At the r2SCAN level, WC-type zirconium monotelluride shows a calculated bandgap energy of 0.00 eV.